First-principles data

monoclinic In$_2$Cu$_2$MgS$_5$ (space group No. 8), +4.5% biaxial strain in the (010) plane / r2SCAN+D4 / energy relative to the unstrained cell: 31.91 meV/atom / mean in-plane stress, positive in tension: 5.168 GPa
BaCu3Si (space group R3m) / r2SCAN+SOC / energy of formation: -0.1 eV/atom